DFT-r2SCAN gives a Zn atom (bonded to 5 O; to 4 O without the defect; 3.75 Å from the defect) at interstitial H (charge -1; as H on metal; nearest metals Ga at 1.8 Å, Zn at 1.8 Å, Zn at 2.8 Å, In at 2.9 Å and Ga at 3.1 Å) in amorphous In-Ga-Zn oxide (In:Ga:Zn = 1:3:2) (remark: not checked against measurements; a learned potential made the glass; usually not the lowest form at this charge; without the cell's charged background, about 0.2 eV higher per unit of positive charge; with the core hole its sign may differ) an initial-state chemical shift of the Zn 1s binding energy from its mean in the defect-free film of 0.13 eV and an initial-state contribution to the Zn 1s binding energy shift, referenced to the same atom with no defect present of -0.18 eV. PBE0-D3(BJ)//ωB97X-D3(BJ) gives gaseous Ni(C2H5)Cl a relative energy of the triplet state (singlet taken as zero) of -0.2 kJ mol⁻¹.